DFT results

Compound & Space group & Functional & Mean Fe–neighbor distance (12 nearest neighbors) [Å] \\
\hline
Fe2CoNi2 & Cm & PBE & 2.524 \\